1. NaRa2IO6 (R-3m, rhombohedral): r²SCAN (remark: the crystal is unstable) O2 release energy 3.09 eV per molecule